First-principles data

HfSi2O6 (space group C222), -2.4% biaxial strain in the (100) plane, other dimensions held; DFT-r2SCAN; calculated band gap: 5.50 eV